Calculations on Sr₂AlOsF₁₂ (R3̄) with the spin-polarised Bethe-Salpeter equation (on G0W0's levels from HSE06) yield a lowest ligand-field (d→d) transition energy in the Bethe-Salpeter approach of 4.44 eV.